PET-OMat-S (machine-learned potential) run on Sc3MnAl3Si2 [P31m], neutral v_Sc, relative to the pure elements, supercell of 27 atoms (remark: not the ground state) finished: formation enthalpy = 3.28 eV
r²SCAN+D3(BJ) run on Li2MgZnN2 [R3m], neutral v_Zn, relative to the pure elements, supercell of 24 atoms (remark: doubtful: it includes the strain energy of another functional's geometry) finished: formation enthalpy = 3.23 eV
PBEsol run on GaAl5P3As3 [Pm], neutral H interstitial, 24-atom cell, from the pure elements finished: formation enthalpy = 1.53 eV
r²SCAN+D3(BJ) run on ordered In0.5Ga0.5As [I-42m], neutral v_Ga (site 2 of 2), relative to the pure elements, supercell of 32 atoms finished: formation enthalpy = 3.67 eV
HSE06 run on Rb2TlInO4 [P2/m], neutral v_In, relative to the pure elements, supercell of 32 atoms (remark: doubtful: it includes the strain energy of another functional's geometry) finished: formation enthalpy = 9.44 eV
HSE06 run on Ca2NbPt3Ge4 [P-4m2], neutral H interstitial, 30-atom cell, from the pure elements (remark: doubtful: it includes the strain energy of another functional's geometry) finished: formation enthalpy = 0.20 eV
vdW-DF-cx run on InGaNAs [Pmm2], neutral v_Ga, relative to the pure elements, supercell of 32 atoms (remark: doubtful: it includes the strain energy of another functional's geometry) finished: formation enthalpy = 1.28 eV
PBEsol run on HfPt8 [I4/mmm], neutral v_Pt (next to 1 Hf and 11 Pt), 27-atom supercell, Pt-rich conditions finished: formation enthalpy = 1.69 eV
MS1 run on MnSe [R-3m], neutral Mn vacancy (7-fold site), 24-atom cell, Se-rich (remark: not the ground state; doubtful: it includes the strain energy of another functional's geometry) finished: formation enthalpy = -1.30 eV
BEEF-vdW run on TiTaNb [P3m1], neutral v_Ta, relative to the pure elements, supercell of 27 atoms (remark: doubtful: it includes the strain energy of another functional's geometry) finished: formation enthalpy = 2.32 eV
HSE06 run on Li2TlAlSe4 [I-4], neutral v_Se, relative to the pure elements, supercell of 32 atoms (remark: doubtful: it includes the strain energy of another functional's geometry) finished: formation enthalpy = 2.06 eV
PBEsol run on InGa3AsSb3 [R3m], neutral Ga_In, relative to the pure elements, supercell of 32 atoms finished: formation enthalpy = -0.27 eV
r²SCAN+rVV10 run on BaNi3Zn2 [P6/mmm], neutral Ne_i, relative to the pure elements, supercell of 36 atoms finished: formation enthalpy = 2.09 eV
PBEsol run on YCu6Ge2 [P4/mmm], neutral B_i, relative to the pure elements, supercell of 36 atoms finished: formation enthalpy = 1.36 eV
PBEsol run on Pt2CuAl3 [P-4m2], neutral v_Al (next to 5 Al, 1 Cu and 4 Pt), relative to the pure elements, supercell of 24 atoms finished: formation enthalpy = 2.68 eV
SevenNet-0 (machine-learned potential) run on Hf2Zr2Co2In5 [P2/m], neutral Co_Zr, relative to the pure elements, supercell of 33 atoms finished: formation enthalpy = 1.90 eV